First-principles data

| formula | symmetry | case | theory | remark | result | experiment |
|---|---|---|---|---|---|---|
| ordered Ag2S0.5Se0.5 | P4mm | - | r²SCAN | - | unit-cell parameter a 5.833 Å; unit-cell parameter c 4.153 Å | - |
| Cu2GeS3 | Imm2 | - | r²SCAN | - | unit-cell parameter a 3.748 Å; b-axis length 11.10 Å; unit-cell parameter c 5.277 Å; calculated density 4.475 g/cc; mean nearest-neighbor separation 2.247 Å; separation of the closest pair of atoms 2.211 Å | Cu2GeS3 (tetragonal): density = 4.46 g/cm³ (experimental, not X-ray) |
| Hf4PtAu7Al4 | F-43m | distant dopant pair | r²SCAN | - | unit-cell parameter a 13.11 Å; shortest Pt···Pt pair distance d_min 5.676 Å | - |
| Sn4Bi2P | R-3m | - | r²SCAN | - | unit-cell parameter a 4.303 Å; unit-cell parameter c 37.71 Å; calculated density 7.611 g/cc; mean nearest-neighbor separation 2.937 Å; separation of the closest pair of atoms 2.851 Å | - |
| HfMoCN | P31m | tungsten substituting for molybdenum (WMo) (3-fold site), site fraction 1/9 | r²SCAN | - | unit-cell parameter a 5.290 Å; unit-cell parameter c 5.912 Å; average distance from the dopant site to its 3 nearest neighbors 1.979 Å; volume change per atom 0.110 % | - |
| LaYRh2Ge4 | C2/m | - | r²SCAN | - | unit-cell parameter a 16.67 Å; b-axis length 8.922 Å; unit-cell parameter c 4.361 Å | - |
| Ra2MgMoO6 | Fm-3m | - | r²SCAN | - | unit-cell parameter a 8.226 Å | - |
| ordered Sn0.1Ge0.9 | I-4m2 | silicon substituting for tin (SiSn), site fraction 1/5 | r²SCAN | - | unit-cell parameter a 4.060 Å; unit-cell parameter c 28.75 Å; average distance from the dopant site to its 4 nearest neighbors 2.412 Å; volume change per atom -1.300 % | - |
| pyrochlore lanthanum stannate | - | sodium substituting for tin (NaSn), site fraction 1/8 | r²SCAN | - | unit-cell parameter a 10.79 Å; average distance from the dopant site to its 6 nearest neighbors 2.329 Å; volume change per atom 1.628 % | - |
| Sr3SiO5 (strontium oxyorthosilicate) | P4/ncc | bismuth substituting for strontium (BiSr) (6-fold site), site fraction 1/12 | HSE | - | unit-cell parameter a 7.034 Å; unit-cell parameter c 10.71 Å; average distance from the dopant site to its 6 nearest neighbors 2.626 Å; volume change per atom -0.376 % | - |
| Ca2LaRuO6 | Pc | chlorine substituting for oxygen (ClO) (site 4 of 6), site fraction 1/24 | r²SCAN | not the ground state | unit-cell parameter a 5.621 Å; b-axis length 5.937 Å; unit-cell parameter c 9.907 Å; mean separation between the doped site and its nearest neighbour (NN) 2.345 Å; volume change per atom 2.614 % | - |
| RhCoNiAl | I-4m2 | - | r²SCAN | - | unit-cell parameter a 3.747 Å; unit-cell parameter c 6.987 Å | - |
| HRhS2 | - | phosphorus substituting for sulfur (PS) (4-fold site) in a sheet, site fraction 1/16 | r²SCAN | - | unit-cell parameter a 3.549 Å; b-axis length 4.608 Å; thickness d from the bottommost to the topmost atom 6.253 Å; average distance from the dopant site to its 4 nearest neighbors 2.305 Å; areal strain based on area per atom -0.470 % | - |
| Ta2MoCo9 | P4/mmm | copper substituting for cobalt (CuCo) (site 3 of 4), site fraction 1/36 | r²SCAN | - | unit-cell parameter a 3.597 Å; unit-cell parameter c 10.71 Å; average distance from the dopant site to its 12 nearest neighbors 2.570 Å; volume change per atom 0.298 % | - |
| Na2HgSnSe4 | I-42m | - | HSE | - | unit-cell parameter a 7.748 Å; unit-cell parameter c 6.913 Å; calculated density 5.451 g/cc; mean nearest-neighbor separation 2.740 Å; mean interatomic distance between mercury and its 4 nearest neighbouring atoms 2.726 Å | - |
| Rb2Ba3Cu2Sb2S10 | P-1 | Cl substituting for S (next to 1 Sb), 1 in 20 | HSE | - | unit-cell parameter a 7.489 Å; b-axis length 8.857 Å; unit-cell parameter c 9.339 Å; mean separation between the doped site and its nearest neighbour (NN) 3.142 Å; volume change per atom 0.567 % | - |
| Si5C7 | Pmm2 | - | r²SCAN | - | unit-cell parameter a 2.934 Å; b-axis length 3.008 Å; unit-cell parameter c 13.32 Å | - |
| ZrTeS4 | - | antimony substituting for tellurium (SbTe) in a sheet, site fraction 1/6 | r²SCAN | - | unit-cell parameter a 3.739 Å; b-axis length 6.576 Å; thickness d from the bottommost to the topmost atom 2.955 Å; average distance from the dopant site to its 6 nearest neighbors 2.629 Å; areal strain based on area per atom -0.283 % | - |
| Sr2AgCu3P4 | C222 | Au substituting for Cu (5-fold site), 1 in 9 | r²SCAN | - | unit-cell parameter a 5.994 Å; b-axis length 6.020 Å; unit-cell parameter c 9.949 Å; average distance from the dopant site to its 5 nearest neighbors 2.557 Å; volume change per atom 1.773 % | - |
| TiRu2Pt2Al3 | P4mm | - | r²SCAN | - | unit-cell parameter a 3.096 Å; unit-cell parameter c 11.77 Å; calculated density 10.62 g/cc; mean nearest-neighbor separation 2.593 Å; separation of the closest pair of atoms 2.570 Å | - |
| FePtNi2 | P4/mmm | - | r²SCAN | - | unit-cell parameter a 3.660 Å; unit-cell parameter c 3.660 Å | - |
| Ni3Si | Pm-3m | Li substituting for Ni, 1 in 24 | r²SCAN | - | unit-cell parameter a 3.466 Å; average distance from the dopant site to its 12 nearest neighbors 2.453 Å; volume change per atom 0.107 % | - |
| BaMgB2O5 | C2 | - | r²SCAN | - | unit-cell parameter a 6.407 Å; b-axis length 9.219 Å; unit-cell parameter c 4.035 Å | - |
| Ni3Au4 | I4/mmm | - | r²SCAN | - | unit-cell parameter a 2.860 Å; unit-cell parameter c 24.90 Å | - |